compound & symmetry & case & functional & remark & result \\
\hline
SrYSi & I4/mmm & - & PET-OMAD-S (machine-learned potential) & - & formation enthalpy -0.47 eV/atom \\
Ba4N3F & Pm-3m & - & r²SCAN-L & - & formation enthalpy -1.01 eV/atom \\
BaSrBi2B2S8 & Cm & - & PBEsol & doubtful: the cell and its end members may not have kept one structure & enthalpy of mixing ΔH_mix from the C2/m end members BaBiBS4 and SrBiBS4 1.417 meV/atom \\
Y2Fe2CSi2 & C2/m & - & r²SCAN+SOC & - & density of states N(E) averaged over approximately E_F ± 0.2 eV 0.430 states/eV per atom \\
Ba4Cd2Bi3As & Cm & - & MACE-MPA-0 (machine-learned potential) & - & K_0 24 GPa \\
Ti3Ni2Ga & P4/mmm & in the unit cell of Sc3Ni2Ga & HISS & - & calculated bandgap 0.00 eV \\
SrRh2B2N & I4/mmm & at 10 GPa & HSE06 & without LO-TO splitting & highest phonon wavenumber at q = 0 (without LO–TO splitting) 1253 cm⁻¹ \\
LaFeGe & I41md & - & r2SCAN & not the ground state & lowest Γ-point phonon frequency excluding acoustic modes (imaginary reported as negative) -227.7 cm⁻¹ \\